First-principles data

- Li<sub>5</sub>Te<sub>4</sub>I(118) in I4/mmm, No. 139: r²SCAN+rVV10 (remark: perhaps lowered by a distortion) specific surface energy 0.09 J m⁻²
- ZnFeOF<sub>3</sub>(001) in P2<sub>1</sub>/m, No. 11: r²SCAN+U specific surface energy 0.49 J m⁻²
- Ba<sub>16</sub>CuZn<sub>3</sub>Ga<sub>4</sub>N<sub>16</sub>(011) in P-1, No. 2: r²SCAN+rVV10 specific surface energy 0.66 J m⁻²
- TlYSe<sub>2</sub>(0001) in R-3m, No. 166, another cut: r²SCAN+rVV10 (remark: may be polar) specific surface energy 0.85 J m⁻²
- BaPbF<sub>6</sub> (barium hexafluoroplumbate) in R-3, No. 148, (41-50) slab: DFT (r2SCAN) specific surface energy 0.33 J m⁻²
- GdAu<sub>3</sub>O<sub>6</sub>(20-1) in C2/c, No. 15: DFT (r2SCAN) specific surface energy 1.24 J m⁻²
- Li<sub>2</sub>SiN<sub>4</sub>S(110) in I-4, No. 82: DFT (r2SCAN) (remark: may be polar) specific surface energy 1.79 J m⁻²
- Al6WO12 in P1, (102) surface: DFT (r2SCAN) (remark: may be polar) specific surface energy 1.76 J m⁻²
- NaVO3 in R3c, (11-20) surface: DFT (r2SCAN) specific surface energy 0.75 J m⁻²
- Ta<sub>3</sub>N(103) in Immm, No. 71: r²SCAN+rVV10 specific surface energy 2.85 J m⁻²
- CoCu(01-12) in P-3m1, No. 164: DFT (r2SCAN) specific surface energy 1.96 J m⁻²
- RbCuGeS<sub>3</sub>(100) in P4cc, No. 103: DFT (r2SCAN) specific surface energy 0.17 J m⁻²